First-principles data

Hg3Al3S3IBr2 (P31m, No. 157) / optB88-vdW (remark: doubtful: the cell and its end members may not have kept one structure) / energy of mixing from HgAlSBr and HgAlSI in the P3m1 structure: -5.682 meV/atom